First-principles data

[rSCAN] BaZrTe3 [P63/mmc]: density of states within about 0.2 eV of the Fermi energy = 0.345 states/eV per atom
[PBEsol] intermetallic Fe7W [Im-3m, cubic]: density of states within about 0.2 eV of the Fermi energy = 0.599 states/eV per atom, electron spin polarization in an energy window around EF = 6.64 %, maximum atom-resolved spin moment = 2.410 μ_B
[LDA] Ca2CuO2Cl2 [I4/mmm, tetragonal], biaxial ε∥ = +2%, (001) plane: density of states within about 0.2 eV of the Fermi energy = 0.136 states/eV per atom, elastic strain energy = 8.018 meV per atom
[PBE] Ti3InN4 (titanium indium nitride) [Pm-3m, cubic], using the Hf3InN4 cell parameters: density of states within about 0.2 eV of the Fermi energy = 0.638 states/eV per atom, maximum atom-resolved spin moment = 0.000 μ_B
[rSCAN] HfPd2Te4Se2 [P3m1], -0.8% biaxial strain in the (0001) plane: density of states within about 0.2 eV of the Fermi energy = 0.451 states/eV per atom
[PBEsol] NbTi4N5 (niobium titanium nitride) [R-3m, rhombohedral]: density of states within about 0.2 eV of the Fermi energy = 0.428 states/eV per atom
[LDA] intermetallic ReMn5Pt2 [P4/mmm, tetragonal], biaxial ε∥ = +3%, (001) plane: density of states within about 0.2 eV of the Fermi energy = 0.954 states/eV per atom, electron spin polarization in an energy window around EF = -8.95 %, maximum atom-resolved spin moment = 3.071 μ_B
[LDA] NaGaSeTe [R3m, rhombohedral], using the InGaSeTe cell parameters: density of states within about 0.2 eV of the Fermi energy = 0.715 states/eV per atom, average vF = 2.451 10⁵ m/s
[LDA] Ni2InSb [Pmn21], -4.5% uniaxial strain along [001]: density of states within about 0.2 eV of the Fermi energy = 0.454 states/eV per atom, elastic strain energy = 4.645 meV per atom, σ (uniaxial, tension positive) = -1.621 GPa
[TPSS] Hf2Ti2MoN5 [R3m]: density of states within about 0.2 eV of the Fermi energy = 0.437 states/eV per atom
[PBEsol] ZrTiS2Se2 [Pm, monoclinic], biaxial ε∥ = -1.2%, (100) plane: density of states within about 0.2 eV of the Fermi energy = 0.180 states/eV per atom
[PBE] intermetallic AgMg3 [P63/mmc, hexagonal], using the AgPb3 cell parameters (remark: doubtful): density of states within about 0.2 eV of the Fermi energy = 0.405 states/eV per atom
[revTPSS] Mo2NbN3 (molybdenum niobium nitride) [P-6, hexagonal]: density of states within about 0.2 eV of the Fermi energy = 0.799 states/eV per atom
[PBEsol] Mo2MnSi (molybdenum manganese silicide) [Fm-3m, cubic] (remark: not the ground state): density of states within about 0.2 eV of the Fermi energy = 1.040 states/eV per atom, average vF = 3.288 10⁵ m/s, electron spin polarization in an energy window around EF = 40.08 %, maximum atom-resolved spin moment = 1.850 μ_B
[PBE] WReS4 (tungsten rhenium sulfide) [P-6m2, hexagonal], under an applied pressure of 2 GPa: density of states within about 0.2 eV of the Fermi energy = 0.572 states/eV per atom
[LDA] K4ZnCSe [R3m], -3% biaxial strain in the (0001) plane (remark: doubtful): density of states within about 0.2 eV of the Fermi energy = 0.092 states/eV per atom